Computed values

Compound, Symmetry, Method, Remark, Result
V4GaC2, Cmcm, r2SCAN, -, elongation of the equilibrium crystal habit 1.03; flatness of the equilibrium crystal habit 1.1; dominant facet family's share of the equilibrium crystal shape (ECS) area 50 %; average surface energy γ_avg of the Wulff particle 2.34 J m-2; E_form (5 nm NP) -0.311 eV per atom; Wadell sphericity of the Wulff polyhedron 0.90
ordered GaSb0.75As0.25, I-42m, r2SCAN+rVV10, -, elongation of the equilibrium crystal habit 1.01; flatness of the equilibrium crystal habit 1; dominant facet family's share of the equilibrium crystal shape (ECS) area 52 %; average surface energy γ_avg of the Wulff particle 0.733 J m-2; E_form (5 nm NP) -0.094 eV per atom; Wadell sphericity of the Wulff polyhedron 0.94
CrNa4O4, P-1, r2SCAN, -, elongation of the equilibrium crystal habit 1.12; flatness of the equilibrium crystal habit 1.13; dominant facet family's share of the equilibrium crystal shape (ECS) area 26 %; average surface energy γ_avg of the Wulff particle 0.619 J m-2; E_form (5 nm NP) -1.837 eV per atom; Wadell sphericity of the Wulff polyhedron 0.90
MgRu2Sc3, P4/mmm, r2SCAN, -, elongation of the equilibrium crystal habit 1; flatness of the equilibrium crystal habit 1.803; dominant facet family's share of the equilibrium crystal shape (ECS) area 45 %; average surface energy γ_avg of the Wulff particle 1.29 J m-2; E_form (5 nm NP) -0.278 eV per atom; Wadell sphericity of the Wulff polyhedron 0.86
Cu3GeSe4, I-42m, r2SCAN+rVV10, -, elongation of the equilibrium crystal habit 1.01; flatness of the equilibrium crystal habit 1; average surface energy γ_avg of the Wulff particle 0.644 J m-2; E_form (5 nm NP) -0.195 eV per atom; Wadell sphericity of the Wulff polyhedron 0.96
Ga2NY4, I4/mmm, r2SCAN+rVV10, -, elongation of the equilibrium crystal habit 1; flatness of the equilibrium crystal habit 1.356; dominant facet family's share of the equilibrium crystal shape (ECS) area 30 %; average surface energy γ_avg of the Wulff particle 1.23 J m-2; E_form (5 nm NP) -0.737 eV per atom; Wadell sphericity of the Wulff polyhedron 0.93
HfN2W, Pnma, r2SCAN, -, elongation of the equilibrium crystal habit 1; flatness of the equilibrium crystal habit 1.1; dominant facet family's share of the equilibrium crystal shape (ECS) area 50 %; average surface energy γ_avg of the Wulff particle 1.99 J m-2; E_form (5 nm NP) -0.979 eV per atom; Wadell sphericity of the Wulff polyhedron 0.94
Zr5Al3, I4/mcm, r2SCAN, -, elongation of the equilibrium crystal habit 1; flatness of the equilibrium crystal habit 1.03; dominant facet family's share of the equilibrium crystal shape (ECS) area 34 %; average surface energy γ_avg of the Wulff particle 1.822 J m-2; E_form (5 nm NP) -0.139 eV per atom; Wadell sphericity of the Wulff polyhedron 0.98
B2InO6Y, R-3, r2SCAN, -, elongation of the equilibrium crystal habit 1; flatness of the equilibrium crystal habit 1.22; dominant facet family's share of the equilibrium crystal shape (ECS) area 65 %; average surface energy γ_avg of the Wulff particle 0.99 J m-2; E_form (5 nm NP) -2.725 eV per atom; Wadell sphericity of the Wulff polyhedron 0.901
alpha-OSn, P4/nmm, r2SCAN+rVV10, -, elongation of the equilibrium crystal habit 1; flatness of the equilibrium crystal habit 2.35; dominant facet family's share of the equilibrium crystal shape (ECS) area 44 %; average surface energy γ_avg of the Wulff particle 0.48 J m-2; E_form (5 nm NP) -1.353 eV per atom; Wadell sphericity of the Wulff polyhedron 0.84
BiMn2O6, P-31m, r2SCAN+rVV10, -, elongation of the equilibrium crystal habit 1; flatness of the equilibrium crystal habit 1.37; dominant facet family's share of the equilibrium crystal shape (ECS) area 44 %; average surface energy γ_avg of the Wulff particle 1.03 J m-2; E_form (5 nm NP) -1.715 eV per atom; Wadell sphericity of the Wulff polyhedron 0.93
N2Ti3, R-3c, r2SCAN+rVV10, -, elongation of the equilibrium crystal habit 1.09; flatness of the equilibrium crystal habit 1; average surface energy γ_avg of the Wulff particle 2.602 J m-2; E_form (5 nm NP) -1.456 eV per atom; Wadell sphericity of the Wulff polyhedron 0.95
AlO4Sr2, I4/mmm, r2SCAN, with most of the surface rearranged, elongation of the equilibrium crystal habit 1; flatness of the equilibrium crystal habit 1.28; dominant facet family's share of the equilibrium crystal shape (ECS) area 35 %; average surface energy γ_avg of the Wulff particle 0.88 J m-2; E_form (5 nm NP) -2.821 eV per atom; Wadell sphericity of the Wulff polyhedron 0.91
O8Pu3Y, R-3m, r2SCAN, -, elongation of the equilibrium crystal habit 1.09; flatness of the equilibrium crystal habit 1; dominant facet family's share of the equilibrium crystal shape (ECS) area 79 %; average surface energy γ_avg of the Wulff particle 0.87 J m-2; Wadell sphericity of the Wulff polyhedron 0.84
Ba2CoO4, P2_1/c, r2SCAN+U, -, elongation of the equilibrium crystal habit 1.015; flatness of the equilibrium crystal habit 1.07; dominant facet family's share of the equilibrium crystal shape (ECS) area 22 %; average surface energy γ_avg of the Wulff particle 0.72 J m-2; E_form (5 nm NP) -2.162 eV per atom
Sb2Sc5Si2, Cmce, r2SCAN+rVV10, -, elongation of the equilibrium crystal habit 1.01; flatness of the equilibrium crystal habit 1.385; dominant facet family's share of the equilibrium crystal shape (ECS) area 36 %; average surface energy γ_avg of the Wulff particle 1.21 J m-2; E_form (5 nm NP) -0.784 eV per atom; Wadell sphericity of the Wulff polyhedron 0.90
cubic double perovskite AlO6Sr2Ta, -, r2SCAN, with most of the surface rearranged, elongation of the equilibrium crystal habit 1; flatness of the equilibrium crystal habit 1; average surface energy γ_avg of the Wulff particle 1.466 J m-2; E_form (5 nm NP) -3.237 eV per atom; Wadell sphericity of the Wulff polyhedron 0.96
Ba3In2Sn3, Cmcm, r2SCAN+rVV10, -, elongation of the equilibrium crystal habit 1.07; flatness of the equilibrium crystal habit 1.454; dominant facet family's share of the equilibrium crystal shape (ECS) area 33 %; average surface energy γ_avg of the Wulff particle 0.58 J m-2; E_form (5 nm NP) -0.555 eV per atom; Wadell sphericity of the Wulff polyhedron 0.91
Ba5GaI4, I4/m, r2SCAN+rVV10, -, elongation of the equilibrium crystal habit 1.07; flatness of the equilibrium crystal habit 1; dominant facet family's share of the equilibrium crystal shape (ECS) area 58 %; average surface energy γ_avg of the Wulff particle 0.35 J m-2; E_form (5 nm NP) -1.286 eV per atom; Wadell sphericity of the Wulff polyhedron 0.88
Ca2HfO4, Pbam, r2SCAN, -, elongation of the equilibrium crystal habit 1.26; flatness of the equilibrium crystal habit 1.002; dominant facet family's share of the equilibrium crystal shape (ECS) area 32 %; average surface energy γ_avg of the Wulff particle 1.22 J m-2; E_form (5 nm NP) -3.396 eV per atom; Wadell sphericity of the Wulff polyhedron 0.92
Hf3ScSi4, Pm, r2SCAN+rVV10, -, elongation of the equilibrium crystal habit 1.06; flatness of the equilibrium crystal habit 1.091; dominant facet family's share of the equilibrium crystal shape (ECS) area 32 %; average surface energy γ_avg of the Wulff particle 1.94 J m-2; E_form (5 nm NP) -0.604 eV per atom; Wadell sphericity of the Wulff polyhedron 0.93
In6Se7, P2_1/m, r2SCAN+rVV10, -, elongation of the equilibrium crystal habit 1.056; flatness of the equilibrium crystal habit 1.29; dominant facet family's share of the equilibrium crystal shape (ECS) area 26 %; average surface energy γ_avg of the Wulff particle 0.42 J m-2; E_form (5 nm NP) -0.555 eV per atom; Wadell sphericity of the Wulff polyhedron 0.91
zinc-blende HgSe, F-43m, r2SCAN+rVV10, -, elongation of the equilibrium crystal habit 1; flatness of the equilibrium crystal habit 1; dominant facet family's share of the equilibrium crystal shape (ECS) area 54 %; average surface energy γ_avg of the Wulff particle 0.28 J m-2; E_form (5 nm NP) -0.164 eV per atom; Wadell sphericity of the Wulff polyhedron 0.938
ordered Hf0.5Ti0.5Ru, P4/mmm, r2SCAN, -, elongation of the equilibrium crystal habit 1.03; flatness of the equilibrium crystal habit 1; average surface energy γ_avg of the Wulff particle 2.71 J m-2; E_form (5 nm NP) -0.492 eV per atom; Wadell sphericity of the Wulff polyhedron 0.96
AsGaSn2, I-42d, r2SCAN+rVV10, -, elongation of the equilibrium crystal habit 1.02; flatness of the equilibrium crystal habit 1; average surface energy γ_avg of the Wulff particle 0.681 J m-2; E_form (5 nm NP) 0.092 eV per atom; Wadell sphericity of the Wulff polyhedron 0.93
Gd3InO6, R-3, r2SCAN+rVV10, -, elongation of the equilibrium crystal habit 1; flatness of the equilibrium crystal habit 1.05; dominant facet family's share of the equilibrium crystal shape (ECS) area 33 %; average surface energy γ_avg of the Wulff particle 1.45 J m-2; E_form (5 nm NP) -3.128 eV per atom; Wadell sphericity of the Wulff polyhedron 0.938
Ti3Si2, P4/mbm, r2SCAN, -, elongation of the equilibrium crystal habit 1; flatness of the equilibrium crystal habit 1.04; average surface energy γ_avg of the Wulff particle 2.21 J m-2; E_form (5 nm NP) -0.534 eV per atom; Wadell sphericity of the Wulff polyhedron 0.96
N2Zr5, C2/c, r2SCAN, -, elongation of the equilibrium crystal habit 1.11; flatness of the equilibrium crystal habit 1.02; dominant facet family's share of the equilibrium crystal shape (ECS) area 25 %; average surface energy γ_avg of the Wulff particle 1.94 J m-2; E_form (5 nm NP) -0.900 eV per atom; Wadell sphericity of the Wulff polyhedron 0.95
Sb3Zr5, P6_3/mcm, r2SCAN, -, elongation of the equilibrium crystal habit 1; flatness of the equilibrium crystal habit 1.13; dominant facet family's share of the equilibrium crystal shape (ECS) area 31 %; average surface energy γ_avg of the Wulff particle 1.217 J m-2; E_form (5 nm NP) -0.555 eV per atom; Wadell sphericity of the Wulff polyhedron 0.96
YMg3Ni, P21/m, r2SCAN+rVV10, -, elongation of the equilibrium crystal habit 1.02; flatness of the equilibrium crystal habit 1.07; dominant facet family's share of the equilibrium crystal shape (ECS) area 17 %; average surface energy γ_avg of the Wulff particle 1.069 J m-2; E_form (5 nm NP) 0.033 eV per atom; Wadell sphericity of the Wulff polyhedron 0.96
ErHgIn2, Cmcm, r2SCAN+rVV10, -, elongation of the equilibrium crystal habit 1.05; flatness of the equilibrium crystal habit 1.07; dominant facet family's share of the equilibrium crystal shape (ECS) area 24 %; average surface energy γ_avg of the Wulff particle 0.96 J m-2; E_form (5 nm NP) -0.276 eV per atom; Wadell sphericity of the Wulff polyhedron 0.96
Ba3Cu11, Immm, r2SCAN+rVV10, with most of the surface rearranged, elongation of the equilibrium crystal habit 1.02; flatness of the equilibrium crystal habit 1.102; average surface energy γ_avg of the Wulff particle 0.97 J m-2; E_form (5 nm NP) 0.178 eV per atom; Wadell sphericity of the Wulff polyhedron 0.95